rhombohedral AgAu2GaSc4 in R-3m, rhombohedral by vdW-DF2 (remark: doubtful: it includes the strain energy of another functional's geometry) => ΔH_f -0.6 eV atom⁻¹
cubic HfMgNi4 in F-43m, cubic, neutral point defect Hf(Mg), 24-atom cell, from the pure elements by N12 (remark: doubtful: it includes the strain energy of another functional's geometry) => formation enthalpy -0.3 eV
monoclinic GaGeMg2 in P21/m, monoclinic, (010) surface, 7.9 Å film by LDA => DOS near E_F (about ±0.2 eV) 0.433 states/eV per atom
tetragonal AgAlZr in I4mm, tetragonal, (100) surface, 10.6 Å film by HSE06 (remark: doubtful: it includes the strain energy of another functional's geometry) => surface energy σ 1.8 J/m^2
monoclinic BaGaLiP2 in C2/m, monoclinic, (100) surface, 16.2 Å film by LDA => VBM depth below vacuum 3.5 eV
cubic C3Lu4 in I-43d, cubic by AM05 (remark: doubtful: it includes the strain energy of another functional's geometry) => ΔH_f -0.4 eV atom⁻¹
tetragonal H5NiSr2 in I4mm, tetragonal, (100) surface, 10.3 Å film by MACE-MPA-0 (machine-learned potential) => surface energy σ 0.7 J/m^2
tetragonal Ge4Ni3PtSi4 in I4/mmm, tetragonal by MACE-MPA-0 (machine-learned potential) => Hill shear modulus 34.76 GPa, E_VRH 95.85 GPa, highest zone-center phonon frequency of the computed cell 351.3 1/cm, ΔH_mix relative to NiSiGe (P4/mmm) and PtSiGe (P4/mmm) 2.788 meV/atom, Poisson's ratio ν_H in the Hill approximation 0.379, speed of sound (longitudinal, polycrystalline) 5.087 km s⁻¹
rhombohedral CsPrS2 in R-3m, rhombohedral, (11-20) surface, 4.2 Å film by r2SCAN => maximum spin magnetic moment on a single atom 1.875 μ_B
rhombohedral Cs3CuRb2Sb2 in R-3m, rhombohedral, (10-10) surface, 9.0 Å film by HISS => VBM depth below vacuum 1.5 eV
tetragonal Mo2PdV3 in P4/mmm, tetragonal, neutral point defect Mo(V) (next to 4 Mo, 4 Pd and 6 V), 24-atom cell, from the pure elements by MACE-MPA-0 (machine-learned potential) => formation enthalpy 0.4 eV
cubic AgAuMgTi in F-43m, cubic by MACE-MPA-0 (machine-learned potential) => speed of sound (longitudinal, polycrystalline) 4.029 km s⁻¹, polycrystalline transverse sound velocity 2.050 km s⁻¹, Debye temperature from elastic wave velocities 263.5 K
ZrPd3 in I4/mmm, neutral Zr-on-Pd antisite (site 2 of 2), 32-atom cell, Zr-rich by PBEsol => formation enthalpy -0.2 eV
triclinic ordered Si3.5Ge1.5C2 in P1, triclinic, neutral point defect v(Si) (site 5 of 7), 28-atom cell by HISS => DOS near E_F (about ±0.4 eV) 0.108 states/eV per atom
rhombohedral S2Sn in R-3m, rhombohedral, point defect Be(Sn) (site 2 of 2), 1 in 12 by HSE06+D3(BJ) => computed max. energy gap near E_F 1.905 eV, computed ε(lowest unoccupied) − ε(highest occupied) 1.905 eV; vs experimental value: undoped S2Sn (berndtite, P-3m1): band gap = 2.1 eV
orthorhombic F5FrMnRb in Pmmm, orthorhombic by r2SCAN0 => computed max. energy gap near E_F 5.463 eV, computed ε(lowest unoccupied) − ε(highest occupied) 5.463 eV, maximum spin magnetic moment on a single atom 3.504 μ_B